PBEsol run on dicobalt silicide (Co2Si) (Pnma), Co randomly substituted for Si, 3.1 per 100 lattice sites, or 9% of the Si sites, begun with parallel moments finished: crystallographic density Dx = 8.03 g/cm³, volume change relative to the perfect crystal with the same number of lattice sites (uncertainty at least 0.5 percentage points) = 0.3 %
rev-vdW-DF2 run on dissociation step *Zn(C2H5)Cl → *ZnCl + *C2H5 on the (111) facet of Ir (remark: this method missed its lab check) finished: transition-state energy referenced to the vapor-phase reactant = -1.28 eV
r2SCAN+rVV10 run on OH-terminated Si(111) (one OH per surface Si atom), band of the O-H stretch of hydrogen-bonded OH bonded to Si (one mode per cell) at the reacting site after the step O-H* + HfCl4 → O-HfCl3* + HCl, 1.2 nm² cell (remark: an idealized termination; the product may have lower forms) finished: ν̃_harm = 3552 cm^-1, harmonic band position after H → D exchange = 2589 cm^-1
HSE06 run on molybdenite (molybdenum disulfide) (P63/mmc), carbon-on-molybdenum substitution finished: zero-phonon line for electron capture in charge state 0 = 0.89 eV, classical barrier for nonradiative electron capture in the 0 charge state = 1.97 eV
PBE0-D3(BJ)/SMD//B3LYP-D4 run on Ge-N scission by OH⁻ at an oxidized Ge nitride surface (aqueous, cluster model GeF3-NHGe(OH)3), 3 further explicit waters, etchant at 1 mol/L, associative path (remark: this method missed its lab check; no saddle was found, so a constrained structure stands in for it) finished: Gibbs free energy of the first transition state (Ge-O bond formation) relative to the separated reactants at 25 °C = -2.1 kJ/mol
binary-encounter-Bethe (BEB) theory on G0W0 levels//ωB97X-D3(BJ) run on gaseous Ga(iPr), name: isopropylgallium (remark: not checked against measurements) finished: electron energy E_max at peak ionization cross section = 68 eV
r2SCAN+rVV10 on rev-vdW-DF2 geometries run on pristine (111) facet of Rh, ordered monolayer of the phosphonic acid C11H25O4P (R-PO(OH)2 → RPO3H* + ½ H2, R = 11-hydroxyundecyl), 4.02 molecules per nm², 1 per cell (remark: this kind of calculation missed its lab check; such changes were mostly too negative) finished: coating-induced work function change = -1.56 eV
DD-PBE0 on HSE06 geometries run on monoclinic zirconia, hafnium-on-zirconium substitution paired with a germanium-on-zirconium substitution, charge -1, spin 1/2, about C1 symmetry, nucleus: O with 3 Zr at 2.08 to 2.19 Å, 2.57 Å from the atom with the most spin (remark: this charge is never the stable one) finished: isotropic ¹⁷O HFCC = -31.9 MHz, ¹⁷O anisotropic hfi parameter (A∥ − a)/2 = -4.90 MHz, quadrupolar coupling constant χ of oxygen-17 = -1.12 MHz, ∫(ρ↑ − ρ↓) dV over the atom's Voronoi cell = 0.042 electrons